Simulation summary

α-quartz SiO2 (space group P3221), O vacancy complexed with H in an interstitial position, charge 0, spin 1/2, about C1 symmetry, nucleus: O with 2 Si at 1.61 to 1.62 Å, 1.62 Å from the atom with the most spin by HSE (remark: this charge is never the stable one) -> Np↑ − Np↓ in the atom's PAW sphere 0.056 electrons
monoclinic HfO2 (space group P21/c), As on O's site, charge 0, spin 1/2, on the O site with 3 Hf at a mean 2.08 Å, about C1 symmetry, nucleus: O with 3 Hf at 2.06 to 2.14 Å, 3.14 Å from the atom with the most spin by HSE (remark: this charge is never the stable one) -> Np↑ − Np↓ in the atom's PAW sphere 0.015 electrons